DFT results

Within hybrid DFT (HSE06), a (110) slab of ZrTa$_2$NbN$_4$ (P4mm) (d$_{slab}$ = 11.0 Å) is found to have a calculated energy gap of 0.00 eV. The point defect Ni$_\text{B}^{0}$ in Ni$_2$B (dinickel boride) (Fm$\bar{3}$m) (B-rich limit, 24-atom supercell) was studied in SCAN (remark: doubtful: it includes the strain energy of another functional's geometry), where its formation enthalpy equals 3.57 eV.